DFT results

According to r2SCAN+rVV10 with HSE06 band edges, Mo(110) on SrMoO4(001) (scheelite structure) has an electron barrier of 0.80 eV. At the r2SCAN with hybrid band edges level, the a-Hf0.9Al0.1O1.19N0.51/4H-SiC insulator-semiconductor interface (remark: a learned potential made the glass) shows a hole barrier of 0.991 eV. At the r2SCAN+rVV10 level, P42/mnm TaO2(110) on I4/mmm Sr2ZnN2(001) shows a shortest distance across of 2.55 Å and an interface dipole of 2.87 eV. At the r2SCAN+rVV10 with HSE06 band edges level, the Nb (110)/BaO (110) interface shows an electron barrier of 0.00 eV. At the r2SCAN+rVV10 level, the Cu (111)/Ta3N5 (110) interface (remark: this method failed its lab check) shows a work of separation of 1.45 J/m², a work of adhesion (at most twice the metal's surface energy) of 1.45 J/m² and a contact angle of 102 degrees. At the r2SCAN with hybrid band edges level, amorphous ScTaO4 on GaAs (remark: a learned potential made the glass; this method failed its lab check) shows an electron barrier of 1.449 eV and a hole barrier of 3.064 eV. According to HSE06 with spin–orbit coupling, the interface of Cd0.75Hg0.25S with Zn0.0625Cd0.9375S0.75Se0.25, strained to InP (110) has an electron barrier from the first layer into the second of 0.324 eV, a hole barrier from the first layer into the second of -0.026 eV, a calculated first layer's gap of 1.600 eV and a calculated second layer's gap of 1.898 eV. At the r2SCAN+rVV10 level, Fm-3m Li2Se(111) on R-3m YOF(0001) shows a work of separation of 0.32 J/m², a shortest distance across of 2.05 Å and an interface dipole of 0.53 eV. At the r2SCAN+rVV10 with HSE06 band edges level, the TiN (001)/baddeleyite-type HfO2 (001) interface shows an electron barrier of 1.19 eV. Experiment gives TiN on HfO2 (monoclinic) a Schottky barrier for electrons of 2 eV (film, XPS and XAS). At the r2SCAN+rVV10 level, BAs (110) covered by PrHg (110) shows a shortest distance across of 2.56 Å and an interface dipole of -1.76 eV. At the r2SCAN+rVV10 with HSE06 band edges level, the CuZn (110)/LaAlO3 (10−10) interface shows an electron barrier of 1.69 eV. At the r2SCAN+rVV10 level, AlInP2 (001) [zincblende (100)] covered by Cu (100) shows a shortest distance across of 2.42 Å and an interface dipole of 0.63 eV. According to r2SCAN, NbB in contact with Ga2AsP (001) has an interface energy of 1.60 J/m². According to r2SCAN+rVV10, LiOH (001) covered by tetragonal HfO2 (001) has a work of separation of 0.66 J/m², a shortest distance across of 1.62 Å and an interface dipole of 3.71 eV. At the r2SCAN+rVV10 level, TaC (100) covered by RhTe (10-10) shows a work of separation of 0.95 J/m², a shortest distance across of 2.88 Å and a contact potential of 1.14 eV. According to r2SCAN with HSE06 band edges, a Hf3Mn gate electrode on a-HfO2 (remark: a learned potential made the glass; doubtful) has a hole barrier of 4.319 eV. At the r2SCAN+rVV10 level, Au(001) on MgSiN2(100) (β-NaFeO2 structure) shows a spacing of 2.17 Å. At the r2SCAN+rVV10 with HSE06 band edges level, a Fe2B (101)/Ba3P14 (010) stack (remark: this method failed a lab check: a barrier's change between two metals on one substrate) shows an electron barrier of 0.72 eV and a hole barrier of 1.71 eV. According to r2SCAN+rVV10, AgInS2 (103)/AgInSe2 (103), coincidence cell 3 (remark: not checked against measurements) has a valence offset (film less substrate) of -0.24 eV and a conduction offset (film less substrate) of 0.21 eV. According to r2SCAN+rVV10, CoSi2 (111) covered by Mg(OH)2 (0001) (remark: this method missed its lab check) has a static permittivity of the film's bulk crystal along the normal of 4.10 and an electronic permittivity of the film's bulk crystal along the normal of 2.56. According to r2SCAN+rVV10 with HSE06 band edges, a TiH2 (112)/GeSe (100) stack (remark: this method failed a lab check: a barrier's change between two metals on one substrate) has an electron barrier of 0.18 eV and a hole barrier of 1.16 eV. According to r2SCAN+rVV10, the Ir (001)/VN (110) interface has a work of separation of 4.11 J/m², a work of adhesion (at most twice the metal's surface energy) of 4.11 J/m², a contact angle of 81 degrees and a spacing of 1.89 Å. At the r2SCAN level, a largely disordered NiZr gate electrode on a-Al2O3, interfacial oxygen 7 nm⁻² (remark: a learned potential made the glass; this method failed its lab check) shows an effective work function of 3.661 eV. At the r2SCAN+rVV10 level, SrCN2 (01-12) covered by Co3O4 (110) shows a work of separation of 1.19 J/m², a shortest distance across of 1.91 Å and an interface dipole of 1.43 eV.